First-principles data

At the r2SCAN+rVV10 level, the (123) surface of AgSn2Se3 in Immm shows a surface energy of 0.45 J/m².